First-principles data

According to DFT (r2SCAN), an O atom (bonded to 1 Ga and 2 Zn; to 1 Ga and 3 Zn without the defect; 1.88 Å from the defect) at interstitial H (charge -1; as a hydroxyl; nearest metals Ga at 2.4 Å, In at 2.5 Å, Zn at 2.6 Å, In at 2.6 Å and Ga at 3.5 Å) in a-InGaZnO4 (cooling rate 3 K/ps) (remark: such values missed their lab check; a learned potential made the glass; metals trap two of the electrons, and in HSE06 such forms are almost never as stable as charge +1; includes a lasting rearrangement of the glass) has a ¹⁷O C_Q of -4.92 MHz and an EFG tensor asymmetry of 0.53.